Simulation summary

crystal	symmetry	system	functional	result
Pd$_{5}$Ti$_{3}$	P4/mmm, No. 123	-	BEEF-vdW	density of electronic states g(E) within roughly 0.2 eV on either side of the Fermi level 0.804 states/eV per atom
cuprous telluride	C2/m, No. 12	-	rVV10	density of electronic states g(E) within roughly 0.2 eV on either side of the Fermi level 0.259 states/eV per atom
iron monosilicide	P6/mmm, No. 191	-	HSE06	density of electronic states g(E) within roughly 0.2 eV on either side of the Fermi level 0.329 states/eV per atom; highest spin magnetic moment among all atomic sites 2.619 μB
RuCoNiAl3	P4mm	+2% biaxial strain in the (001) plane, other dimensions held	LDA	density of electronic states g(E) within roughly 0.2 eV on either side of the Fermi level 0.416 states/eV per atom; strain energy per atom 12.98 meV atom⁻¹; average in-plane stress (σ$_{xx}$ + σ$_{yy}$)/2 (tensile > 0) 8.396 GPa